r2SCAN+D3(BJ) predicts that C3H20N4O10 (Fmm2) (at a pressure of 1 GPa) has a lowest ω_opt(Γ) (< 0 if imaginary) of 69.85 1/cm.
PBEsol predicts that lanthanum lutetium oxide (P3m1) (under uniaxial strain of -1.5% in the [11-20] direction) has a lowest ω_opt(Γ) (< 0 if imaginary) of 98.23 1/cm, an average ε_∞ of 4.775 and a long-wavelength index of refraction (isotropic average) of 2.185.
PET-OMAD-S (machine-learned potential) gives Cd3 S1 Sn3 Te5 (Cm) a lowest ω_opt(Γ) (< 0 if imaginary) of 33.65 1/cm.
PBEsol gives Al1 Pt2 Ti1 (P4/mmm) a lowest ω_opt(Γ) (< 0 if imaginary) of 80.29 1/cm.
r2SCAN+D3(BJ) gives CO2-III (Cmce) a lowest ω_opt(Γ) (< 0 if imaginary) of 61.05 1/cm.
PET-MAD-S 1.6 (machine-learned potential) predicts that Ir3Pd5 (C2/c) has a lowest ω_opt(Γ) (< 0 if imaginary) of 70.72 1/cm.
MACE-MPA-0 (machine-learned potential) gives AgCu2Al3 (P-3m1) a lowest ω_opt(Γ) (< 0 if imaginary) of 44.47 1/cm.
PET-OMAD-S (machine-learned potential) predicts that Ag4 Ba2 In1 Si3 (P-4m2) has a lowest ω_opt(Γ) (< 0 if imaginary) of 52.05 1/cm.
PET-OMat-S+D3(BJ) (machine-learned potential) gives Mo2 Re1 S8 V1 (Imm2) a lowest ω_opt(Γ) (< 0 if imaginary) of 29.65 1/cm.
r2SCAN gives Ag2 Li1 Sb1 Se4 (I-42m) a lowest ω_opt(Γ) (< 0 if imaginary) of 27.23 1/cm.
rVV10 gives C26H8Cl2F14N2O4 (P-1) a lowest ω_opt(Γ) (< 0 if imaginary) of 41.15 1/cm.
CHGNet 0.3.0 (machine-learned potential) predicts that Na2 Ni1 O4 Pb1 (P2/m) has a lowest ω_opt(Γ) (< 0 if imaginary) of 100.5 1/cm.
r2SCAN predicts that Lu2 S2 Te1 (P-3m1) has a lowest ω_opt(Γ) (< 0 if imaginary) of 74.37 1/cm.
PET-MAD-S 1.6 (machine-learned potential) gives Cd2Pb2Se3Te (P3m1) a lowest ω_opt(Γ) (< 0 if imaginary) of -32.16 1/cm.
PET-MAD-S 1.6 (machine-learned potential) gives La2 Mg5 Si3 (P4mm) a lowest ω_opt(Γ) (< 0 if imaginary) of 68.39 1/cm.
rigid-ion Morse (force field) predicts that Al3 Cr1 O8 Zn2 (R-3m) has a lowest ω_opt(Γ) (< 0 if imaginary) of 179.4 1/cm.
PET-OMat-S (machine-learned potential) predicts that Fe3RhSi4 (R3) has a lowest ω_opt(Γ) (< 0 if imaginary) of 174.6 1/cm.
PBEsol predicts that Sc4SiSe3 (Cmmm) has a lowest ω_opt(Γ) (< 0 if imaginary) of 96.06 1/cm.
PBEsol gives KLiPb2S3 (Cm) a lowest ω_opt(Γ) (< 0 if imaginary) of 44.25 1/cm.
r2SCAN+D3(BJ) gives methyl cyanide (P2_1/c) (at a pressure of 3 GPa) a lowest ω_opt(Γ) (< 0 if imaginary) of 95.32 1/cm.
PET-OMAD-S (machine-learned potential) gives Hg1 S1 Se3 Zn3 (Pm) a lowest ω_opt(Γ) (< 0 if imaginary) of 23.79 1/cm.
MACE-MPA-0 (machine-learned potential) gives As1 Ir1 Te1 (Pmn2_1) a lowest ω_opt(Γ) (< 0 if imaginary) of 93.67 1/cm.
PBEsol predicts that SrLa2SnO6 (R-3) has a lowest ω_opt(Γ) (< 0 if imaginary) of 114.7 1/cm.
MACE-MPA-0 (machine-learned potential) gives Ba1 Cd1 O1 Sb2 Sr2 (I4mm) a lowest ω_opt(Γ) (< 0 if imaginary) of -52.53 1/cm.
PBEsol predicts that Zr2FeSi3 (P63/mmc) has a lowest ω_opt(Γ) (< 0 if imaginary) of 136.6 1/cm.
PET-OMAD-S (machine-learned potential) predicts that Ir1 Ti2 (I4/mcm) has a lowest ω_opt(Γ) (< 0 if imaginary) of 77.40 1/cm.
PBEsol predicts that Ag2 Br2 Cl2 Mg1 (Cmmm) has a lowest ω_opt(Γ) (< 0 if imaginary) of 41.05 1/cm.
PET-OMat-S (machine-learned potential) gives RuAg4Cu5 (P3m1) a lowest ω_opt(Γ) (< 0 if imaginary) of 24.63 1/cm.
PET-OMAD-S (machine-learned potential) gives Ag1 Mg5 Rh1 (P4/mmm) a lowest ω_opt(Γ) (< 0 if imaginary) of 85.66 1/cm.
PET-OMat-S (machine-learned potential) predicts that Al2 Ga1 Rh6 Zn3 (Cmmm) has a lowest ω_opt(Γ) (< 0 if imaginary) of 94.05 1/cm.
PET-MAD-S 1.6 (machine-learned potential) gives S6 Ta3 Tl2 (R32) a lowest ω_opt(Γ) (< 0 if imaginary) of 28.83 1/cm.
PET-OMat-S (machine-learned potential) gives YRuPd (Imma) a lowest ω_opt(Γ) (< 0 if imaginary) of 49.19 1/cm.